First-principles data

Compound & Symmetry & Method & Theoretical band-gap energy [eV] \\
\hline
ordered GeS$_{0.75}$Te$_{0.25}$ & R3m & HSE06 hybrid DFT & 0.4 \\